{"compound": "Ca₃Pt₂As₃", "space_group": "Cmcm", "method": "r²SCAN", "mean Bader atomic volume of calcium [Å^3]": 13.8, "mean Bader atomic volume of platinum [Å^3]": 27.2, "mean Bader atomic volume of arsenic [Å^3]": 26.5}
{"compound": "Ba₅Sb₃", "space_group": "P6₃/mcm", "method": "r2SCAN+rVV10", "mean Bader atomic volume of barium [Å^3]": 33.0, "mean Bader atomic volume of antimony [Å^3]": 55.0}
{"compound": "Nb₄C₃N", "space_group": "P2/c", "method": "r²SCAN", "ε″ (interband, 0.5 eV)": 76, "ε″ (interband, 0.75 eV)": 60, "ε″ (interband, 1 eV)": 59, "ε″ (interband, 1.25 eV)": 44, "ε″ (interband, 1.5 eV)": 30, "ε″ (interband, 2 eV)": 13}
{"compound": "Ba2Au2BiSb", "space_group": "P-6m2", "method": "HSE06", "theoretical band-gap energy (incl. SOC) [eV]": 0.00}
{"compound": "Rb₂S₅", "space_group": "P2₁2₁2₁", "method": "r2SCAN+rVV10", "distance between nearest sulfur atoms [Å]": 2.05, "first-neighbor distance r(Rb–S) [Å]": 3.27}
{"compound": "Fe2Zn", "space_group": "Cmcm", "method": "r²SCAN", "occupation n_3d per Fe atom": 6.9, "normalized first moment of the occupied Fe 3d projected density of states about EF [eV]": -2.26, "occupation n_3d per Zn atom": 9.9, "normalized first moment of the occupied Zn 3d projected density of states about EF [eV]": -7.43}
{"compound": "HfWAl6", "space_group": "P4/mmm", "method": "r²SCAN", "occupation n_5d per Hf atom": 3.7, "normalized first moment of the occupied Hf 5d projected density of states about EF [eV]": -2.42, "occupation n_5d per W atom": 5.4, "normalized first moment of the occupied W 5d projected density of states about EF [eV]": -2.81, "occupation n_3p per Al atom": 2.1, "normalized first moment of the occupied Al 3p projected density of states about EF [eV]": -4.28}
{"compound": "NiGaCr₄S₈", "space_group": "F4̄3m", "method": "r²SCAN", "net magnetic moment μ [μB/atom]": 0.00}
{"compound": "GeBr₂F₁₀", "space_group": "P2₁/c", "method": "r2SCAN+rVV10", "occupation n_4s per Ge atom": 0.5, "VBM-referenced center of mass of the occupied Ge 4s partial DOS [eV]": -7.57, "occupation n_4p per Ge atom": 0.7, "VBM-referenced center of mass of the occupied Ge 4p partial DOS [eV]": -4.63, "occupation n_4p per Br atom": 3.3, "VBM-referenced center of mass of the occupied Br 4p partial DOS [eV]": -3.76}
{"compound": "Y2CoGa4Ge2", "space_group": "I4/mmm", "method": "r²SCAN", "Y-site Vzz [×10²¹ V/m²]": 1.03, "EFG asymmetry parameter η at the Y site": 0.00, "Co-site Vzz [×10²¹ V/m²]": 0.88, "EFG asymmetry parameter η at the Co site": 0.00, "modulus of the cobalt nuclear quadrupole coupling e²Qq/h [MHz]": 8.94, "highest NQR transition frequency for Co [MHz]": 1.92}
{"compound": "Ba₁₂Rh₂Ag₅", "space_group": "C2/m", "method": "r²SCAN", "density of states at the Fermi level [per eV per atom]": 0.65}
{"compound": "CsAuBrCl₂", "space_group": "I4/mmm", "method": "HSE06", "theoretical direct band gap [eV]": 1.13, "theoretical band-gap energy (incl. SOC) [eV]": 1.08, "theoretical lowest direct energy gap with spin–orbit effects [eV]": 1.12}